First-principles data

Compound; Symmetry; Method; Mixing energy relative to Hf2PtNiGe2 and Hf2PtPdGe2 in the R3m structure [meV per atom]
Hf4Pt2NiPdGe4; Cm; HSE06; 1.841